Calculated properties

crystal & case & functional & remark & result \\
\hline
wurtzite GaN containing 33.3 at.% scandium relative to total cations & (0001) film, +3% biaxial strain, one Ga$_{32}$Sc$_{16}$N$_{48}$ SQS, lowest-barrier unconstrained switching path found, 48 f.u. & LDA & not checked against measurements & switching barrier 61.0 meV per formula unit \\
polar orthorhombic (Pca21) Hf0.5Zr0.5O2 & (111) film at -2% biaxial strain, one quasi-random Hf16Zr16O64 cell, uniform polarization reversal through the tetragonal structure & LDA & not checked against measurements & switching barrier 51.3 meV per formula unit; spontaneous polarization (half the charge switched along c) 60.6 μC/cm² \\
polar orthorhombic (Pca21) ZrO$_{2}$ with Sc on 6.25% of the cation sites and Ta on 6.25% of the cation sites & zero external stress, one special quasi-random Zr$_{28}$Sc$_{2}$Ta$_{2}$O$_{64}$ cell, domain-wall-free switching with interchange of the spacer and polar layers & PBEsol & not checked against measurements; another path to the same state is lower & switching barrier 93.7 meV per formula unit \\
zirconium-doped wurtzite AlN (18.8% of the cation sites) with 6.25% compensating cation vacancies & fully relaxed, one Al$_{36}$Zr$_{9}$N$_{48}$ SQS, uniform switching through the layered hexagonal (P6_3/mmc) structure & HSE06 on r2SCAN+rVV10 geometries & not checked against measurements & switching barrier 104.8 meV per formula unit \\
polar orthorhombic (Pca21) ZrO2 with C on 6.25% of the cation sites & stress-free, one quasi-random Zr30C2O64 cell, lowest unconstrained path found for polarization reversal in 32 formula units & r2SCAN & not checked against measurements & switching barrier 45.5 meV per formula unit \\
polar orthorhombic ZrO$_{2}$ (Pca2₁) with N on 3.12% of anion sites, charge-compensated by vacancies on 1.56% of O sites & free of stress, Zr$_{32}$O$_{61}$N$_{2}$ per cell, coherent 180° polarization switching through the tetragonal (t) phase & LDA & not checked against measurements & switching barrier 28.2 meV per formula unit; energy of the reversed state relative to the start, with the dopants left in place 12.1 meV per formula unit; spontaneous polarization (half the charge switched along c) 51.3 μC/cm² \\
polar o-Hf$_{0.5}$Zr$_{0.5}$O$_{2}$ with 3.12% of the cations replaced by Pb and 1.56% of the O sites left vacant as compensation & fully relaxed, one Zr$_{16}$Hf$_{15}$PbO$_{63}$ SQS, lowest unconstrained polarization switching pathway found for 32 f.u. & r2SCAN & not checked against measurements; the saddle is unconfirmed & switching barrier 47.3 meV per formula unit \\
GaN (wurtzite), Zn content 12.5% and Mo content 4.17% of cation sites & fully relaxed, one Ga$_{40}$Zn$_{6}$Mo$_{2}$N$_{48}$ SQS, lowest unconstrained polarization switching pathway found for 48 f.u. & PBEsol & not checked against measurements & switching barrier 95.2 meV per formula unit \\
polar o-Hf$_{0.5}$Zr$_{0.5}$O$_{2}$ with 6.25% of the cations replaced by Ga and 1.56% of the O sites left vacant as compensation & ε = -3% (biaxial), (001) film, Hf$_{15}$Zr$_{15}$Ga$_{2}$O$_{63}$ SQS supercell, uniform P reversal along the tetragonal-mediated path & r2SCAN & not checked against measurements & switching barrier 67.9 meV per formula unit; energy of the reversed state relative to the start, with the dopants left in place 38.0 meV per formula unit; spontaneous polarization (half the charge switched along c) 54.2 μC/cm² \\
polar orthorhombic (Pca21) HfO2 with Gd on 6.25% of the cation sites, Ti on 3.12% of the cation sites and compensating vacancies on 1.56% of the O sites & stress-free, one quasi-random Hf29Gd2TiO63 cell, uniform polarization reversal through the tetragonal structure & r2SCAN & not checked against measurements; the tetragonal structure is distorted & switching barrier 46.0 meV per formula unit; energy of the reversed state relative to the start, with the dopants left in place 2.9 meV per formula unit; spontaneous polarization (half the charge switched along c) 46.8 μC/cm² \\
polar orthorhombic (Pca21) ZrO$_{2}$ with Ce on 6.25% of the cation sites & biaxially strained (0%) (001) film, single Zr$_{30}$Ce$_{2}$O$_{64}$ SQS, coherent polarization reversal, O-crossing path through Pbcm (cation planes traversed) & r2SCAN+rVV10 & not checked against measurements & switching barrier 132.0 meV per formula unit; energy of the reversed state relative to the start, with the dopants left in place -0.1 meV per formula unit; spontaneous polarization (half the charge switched along c) 68.3 μC/cm² \\
polar o-ZrO$_{2}$ with 6.25% of the cations replaced by Yb and 1.56% of the O sites left vacant as compensation & unstressed, one Zr$_{30}$Yb$_{2}$O$_{63}$ SQS, uniform polarization inversion, polar → tetragonal → reversed polar & r2SCAN+rVV10 & not checked against measurements & switching barrier 29.7 meV per formula unit; energy of the reversed state relative to the start, with the dopants left in place 9.9 meV per formula unit; spontaneous polarization (half the charge switched along c) 48.6 μC/cm² \\